{"compound": "Si dangling bond (backed by three Si) with added Br near the interface of SiO2 on Si0.75Ge0.25(001) strained to Si", "system": "0.8 Å into the Si0.75Ge0.25 from interface 2", "method": "HISS", "remark": "one site in one model; the site was built around H, so may be tight; a lower structure may be missing; not checked against measurements", "Eb(Br) at constant q = 0 (vs. free Br atom, Eb > 0 means bound) [eV]": 2.46, "energy released on binding a free Br atom when EF lies at the top of the Si0.75Ge0.25 valence band [eV]": 2.46, "Br binding energy relative to the gas-phase atom (positive when bound, EF midway between the VBM and CBM of Si0.75Ge0.25) [eV]": 2.46, "Br binding energy relative to the gas-phase atom (positive when bound, electron chemical potential at the Si0.75Ge0.25 CBM) [eV]": 2.29}